Crystal  System  Method  Workfunction [eV]
L21 Ni2FeGa  (111) surface, terminated by Ni over Ga  DFT-r2SCAN  4.2